Computed values

Within r2SCAN meta-GGA, orthorhombic NaAlO₂ (sodium aluminum dioxide) (Pna2₁) is found to have a one-dimensional r.m.s. amplitude of vibration of sodium atoms at 298 K of 0.109 Å, a one-dimensional r.m.s. amplitude of vibration of aluminum atoms at 298 K of 0.071 Å and a one-dimensional r.m.s. amplitude of vibration of oxygen atoms at 298 K of 0.090 Å.
tetragonal CrIrO₆Sn (P4₂nm) was studied in r²SCAN+U, where its E_form equals -1.67 eV/atom.
P-type conduction in orthorhombic As₃Ca₃Ga (Pnma) was studied in HSE06 + spin-orbit coupling, where its Seebeck coefficient S at T = 900 K and doping concentration 1e+18 cm⁻³ equals 505 μV/K, its Seebeck coefficient S at T = 900 K and doping concentration 1e+19 cm⁻³ equals 378 μV/K, its Seebeck coefficient S at T = 900 K and doping concentration 1e+20 cm⁻³ equals 201 μV/K and its Seebeck coefficient S at T = 900 K and doping concentration 1e+21 cm⁻³ equals 71 μV/K.
ZrAl3-type InPd₃ (I4/mmm) was studied in r2SCAN meta-GGA, where its average phonon frequency of the Pd atoms equals 131 cm⁻¹ and its average phonon frequency of the In atoms equals 126 cm⁻¹.
Within r²SCAN+U, β-chromium orthophosphate (Cmcm) (at 300 K) is found to have a frequency at which the normalised accumulated lattice thermal conductivity for 100 nm crystallites reaches 50% of 153 cm⁻¹ and a frequency at which the normalised accumulated lattice thermal conductivity for 100 nm crystallites reaches 90% of 309 cm⁻¹.
Within r2SCAN meta-GGA, rhombohedral AlCr₃S₈Zn₂ (R3̄m) is found to have an average on-site force constant of Zn of 105 N/m, an average on-site force constant of Al of 143 N/m, an average on-site force constant of Cr of 204 N/m and an average on-site force constant of S of 160 N/m.
Within r²SCAN + spin-orbit coupling, electrons in Au3NbTe2Se2 (Cmm2) (remark: The undoped crystal's own electrons and holes change the coefficient by 10 μV/K or more up to 10¹⁸ per cm³ at 900 K, and the second set's often at heavier doping and lower temperature too. Those values hang on the gap, and on giving electrons and holes the same relaxation time. r2SCAN usually makes a gap too narrow. HSE06 gives these bands a gap of 1.46 eV) is found to have a Seebeck coefficient S at T = 900 K and doping concentration 1e+18 cm⁻³ of -549 μV/K, a Seebeck coefficient S at T = 900 K and doping concentration 1e+19 cm⁻³ of -535 μV/K, a Seebeck coefficient S at T = 900 K and doping concentration 1e+20 cm⁻³ of -344 μV/K and a Seebeck coefficient S at T = 900 K and doping concentration 1e+21 cm⁻³ of -168 μV/K.
orthorhombic CaGe₂O₅ (Pbam) (at 600 K) was studied in r2SCAN meta-GGA, where its cutoff frequency for 50% of the phonon heat transport equals 81 cm⁻¹ and its cutoff frequency for 90% of the phonon heat transport equals 237 cm⁻¹.
P-type conduction in tetragonal ordered ZnTe₀.₅Se₀.₅ (I4̄2d) was studied in HSE06 + spin-orbit coupling, where its Seebeck coefficient S at room temperature and doping concentration 1e+18 cm⁻³ equals 454 μV/K, its Seebeck coefficient S at room temperature and doping concentration 1e+19 cm⁻³ equals 268 μV/K, its Seebeck coefficient S at room temperature and doping concentration 1e+20 cm⁻³ equals 119 μV/K and its Seebeck coefficient S at room temperature and doping concentration 1e+21 cm⁻³ equals 35 μV/K.
P-type conduction in hexagonal dysprosium(III) hydride was studied in HSE06 hybrid DFT, where its highest power factor normalised by the relaxation time at room temperature equals 2.4 ×10¹⁰ W/(m K² s), its highest power factor normalised by the relaxation time at 600 K equals 6.8 ×10¹⁰ W/(m K² s) and its highest power factor normalised by the relaxation time at 900 K equals 12 ×10¹⁰ W/(m K² s).
Heusler LiNi₂Sn was studied in PBEsol + spin-orbit coupling, where its phonon cutoff energy equals 51 meV.
Within HSE06 + spin-orbit coupling, n-type carriers in pyrite-type nickel diarsenide is found to have a Seebeck coefficient S at T = 900 K and doping concentration 1e+18 cm⁻³ of 53 μV/K, a Seebeck coefficient S at T = 900 K and doping concentration 1e+19 cm⁻³ of 53 μV/K, a Seebeck coefficient S at T = 900 K and doping concentration 1e+20 cm⁻³ of 50 μV/K and a Seebeck coefficient S at T = 900 K and doping concentration 1e+21 cm⁻³ of 12 μV/K.
Within r2SCAN meta-GGA, orthorhombic F₁₁PrZr₂ (Ibam) (at 300 K) is found to have a cutoff frequency for 50% of the phonon heat transport of 64 cm⁻¹ and a cutoff frequency for 90% of the phonon heat transport of 264 cm⁻¹.
monoclinic MnO₆PtSb (Pc) was studied in r²SCAN+U and HSE06 (remark: signs depend on the cell's orientation), where its d31 coefficient equals 2.0 pC/N, its d32 coefficient equals 2.4 pC/N, its d33 coefficient equals -3.1 pC/N and its d35 coefficient equals -1.3 pC/N.
SrZrGeO5 (C2/c) was studied in r2SCAN meta-GGA, where its Fröhlich polaron constant α of conduction electrons equals 2.62, its binding energy of the electron polaron equals 164 meV, its electron polaron mass equals 0.93 m₀, its hole polaron coupling constant (Froehlich alpha) equals 5.02, its polaron binding energy E_p (holes) equals 332 meV and its mean longitudinal optical phonon energy equals 60 meV.
triclinic C₁₀H₆CoN₆NaO₈ (P1̄) was studied in r²SCAN+rVV10, where its average on-site force constant of Na equals 51 N/m, its average on-site force constant of Co equals 569 N/m, its average on-site force constant of C equals 822 N/m, its average on-site force constant of O equals 412 N/m, its average on-site force constant of N equals 698 N/m and its average on-site force constant of H equals 233 N/m.